Simulation summary

HSE run on Hf3TiO8 in P-1, Cr on Hf's site, site 2i at 0.22 0.79 0.77 finished: emission width at 300 K (electron capture at charge 0) = 0.76 eV
HSE run on trigonal ordered Mg0.5Zn0.5Se in P3m1, H_{i} finished: transition level above valence band (+1/-1) = 1.73 eV, transition level below conduction band (+1/-1) = 1.04 eV
r²SCAN run on rhombohedral ZnP2N4 in R-3, (10-11) facet, ZnN3-terminated, with PN beneath, from the bulk band edges finished: ionization potential = 7.08 eV
r²SCAN run on B2 YCd in Pm-3m, (110) surface, ending in YCd over YCd finished: outer atoms move out from slab middle (Cd) = -0.06 Å, outer atoms move out from slab middle (Y) = -0.01 Å